Li2O (dilithium oxide) (Fm-3m, cubic), (111) face, 10.5 Å film
functional: DFT-PBEsol
electron affinity: 0.91 eV

SrCeO3 (strontium cerium oxide) (P3m1, trigonal), (11-20) face, 5.8 Å film
functional: hybrid DFT (HSE06)
electron affinity: 1.48 eV

ZrNBr (zirconium nitride bromide) (Pmmn, orthorhombic), two-dimensional crystal, 1 layer
functional: DFT (LDA)
electron affinity: 4.87 eV

(100)-oriented CsCuO surface (Cmcm, orthorhombic), 5.9 Å film
functional: DFT-PBEsol
electron affinity: 1.21 eV

hexagonal Na3Sb (P63/mmc), (0001) surface, 19.1 Å film
functional: DFT (LDA)
electron affinity: 2.57 eV
experiment: Na3Sb (P63/mmc): electron affinity 2.1 eV

As2Se3 (diarsenic triselenide) (C2/m, monoclinic), two-dimensional crystal, 2 layers
functional: HSE06@PBE
electron affinity: 4.19 eV

HfZrO4 (hafnium zirconate) (P2_1, monoclinic), (100) face, 10.1 Å film
functional: HSE06@PBE
electron affinity: 3.03 eV

HfTiO4 (hafnium titanate) (Pmn2_1, orthorhombic), (100) face, 5.8 Å film
functional: DFT-PBE
electron affinity: 3.53 eV

HfSSe (P3m1, trigonal), two-dimensional crystal, 1 layer
functional: DFT (LDA)
remark: doubtful
electron affinity: 5.24 eV

(010)-oriented Al4PAs2Sb surface (Cm, monoclinic), 8.1 Å film
functional: optB88-vdW
electron affinity: 4.05 eV

CdGeI6 (P312, trigonal), two-dimensional crystal, 1 layer
functional: PBE+D3
electron affinity: 5.69 eV

SnSb2Te4 (R-3m, rhombohedral), two-dimensional crystal, 2 layers
functional: rev-vdW-DF2
electron affinity: 4.50 eV

BiSb3Se2Te4 (Cm, monoclinic), two-dimensional crystal, 3 layers
functional: hybrid DFT (HSE06)
remark: doubtful
electron affinity: 4.39 eV

(10-10)-oriented wurtzite indium monophosphide surface (P6_3mc, hexagonal), 10.7 Å film
functional: DFT (LDA)
electron affinity: 4.29 eV
experiment: InP (F-43m): electron affinity 4.4 eV (approximate value)

HfZrSe4 (C2/m, monoclinic), two-dimensional crystal, 2 layers
functional: r2SCAN+D3(BJ)
electron affinity: 5.11 eV

4H-SiC (P63mc), (10-10) surface, 10.7 Å film, hydrogen-capped
functional: DFT-PBE
electron affinity: 2.34 eV

InGaS2 (R3m, rhombohedral), two-dimensional crystal, 3 layers
functional: r2SCAN+rVV10
remark: doubtful
electron affinity: 4.13 eV

(11-20)-oriented InGaAlAs3 surface (P3m1, trigonal), 6.2 Å film
functional: DFT-PBE
electron affinity: 4.74 eV

InI (indium monoiodide) (Cmcm, orthorhombic), (001) face, 9.3 Å film
functional: DFT-PBEsol
electron affinity: 3.58 eV

GeSe2 (germanium(IV) selenide) (Pa-3, cubic), (110) face, 9.6 Å film
functional: DFT (LDA)
electron affinity: 4.26 eV

chalcopyrite NaPN2 (I-42d), (110) surface, 7.0 Å film
functional: DFT (LDA)
electron affinity: 2.64 eV

BaZnPF (P4/nmm), (100) surface, 6.3 Å film
functional: RPBE
electron affinity: 2.73 eV

2H-tungsten(IV) telluride, two-dimensional crystal, 3 layers
functional: DFT-PBE
electron affinity: 3.69 eV

(110)-oriented rutile zinc(II) fluoride surface (P4_2/mnm, tetragonal), 13.6 Å film
functional: PBE0@PBE
electron affinity: 4.22 eV